DFT results

Q: What does DFT (r2SCAN) give for C substituting for Si at the coincidence interface of tetragonal MoSi2(110) with O-terminated α-quartz SiO2(0001) (substituting on the most compressed Si site, one solute atom per 1.59 nm², matched at 9:7 surface cells, rotated by 19°, SiO2 strained by 4.4% and 4%) (remark: not checked against measurements; an idealized interface, with no sites tried inside the SiO2; the partner has distorted)?
A: The ΔE_seg from a substitutional site in bulk MoSi2 (negative = attractive) is 0.65 eV.

Task: estimate the DFT (r2SCAN) result for Mg substituting for Mo at the coincidence interface of tetragonal MoSi2(110) with Ti-terminated TiN(111) (substituting on the most compressed Mo site, one solute atom per 0.71 nm², matched at 4:9 surface cells, rotated by 0.1°, TiN strained by 0.9% and 0.6%) (remark: not checked against measurements; an idealized interface, with no sites tried inside the TiN).
Answer: ΔE_seg from a substitutional site in bulk MoSi2 (negative = attractive) 0.05 eV

Task: estimate the DFT (r2SCAN) result for P substituting for Mo at the coincidence interface of tetragonal MoSi2(110) with N-terminated WC-type TaN(0001) (substituting on the most compressed Mo site, one solute atom per 0.71 nm², matched at 4:9 surface cells, rotated by 0.1°, TaN strained by 2.8% and 2.5%) (remark: not checked against measurements; an idealized interface, with no sites tried inside the TaN).
Answer: ΔE_seg from a substitutional site in bulk MoSi2 (negative = attractive) -5.22 eV

Task: estimate the DFT (PBEsol) result for Al substituting for Si at the coincidence interface of tetragonal MoSi2(110) with Ru(0001) (one solute atom per 1.24 nm², matched at 7:19 surface cells, rotated by 4.2°, Ru strained by 1.6% and 1.3%) (remark: not checked against measurements; an idealized interface, with no sites tried inside the Ru).
Answer: segregation energy at the most stable site, relative to a substitutional site in bulk MoSi2 (negative = favorable segregation) -0.12 eV

Task: estimate the DFT (r2SCAN) result for the Co_Si substitutional defect at the (114) symmetric [1-10]-tilt grain boundary in C11b MoSi2 (substituting on the most open Si site, one solute atom per 0.81 nm²) (remark: not checked against measurements).
Answer: ΔE_seg from a substitutional site in bulk MoSi2 (negative = attractive) -1.10 eV

Q: What does DFT (r2SCAN) give for substitutional B on an Si site at the coincidence interface between tetragonal MoSi2(110) and Si-terminated cubic 3C-SiC(111) (substituting for Si 1.1 Å from the interface plane, one solute atom per 0.71 nm², matched at 4:9 surface cells, rotated by 0.1°, SiC strained by -2% and -2.3%) (remark: not checked against measurements; an idealized interface, with no sites tried inside the SiC)?
A: The ΔE_seg from a substitutional site in bulk MoSi2 (negative = attractive) is 0.14 eV.